1. NbFeNi14 [P4/mmm]: r2SCAN mean atoms-in-molecules (AIM) basin volume for Nb 11.9 Å^3, mean atoms-in-molecules (AIM) basin volume for Fe 10.1 Å^3, mean atoms-in-molecules (AIM) basin volume for Ni 11.0 Å^3